Simulation summary

## Bi2GaSbTe6 [Cm, No. 8]
r²SCAN results
remark: doubtful: the cell and its end members may not have kept one structure
energy of mixing from BiSbTe3 and BiGaTe3 in the C2/m structure: 6.234 meV/atom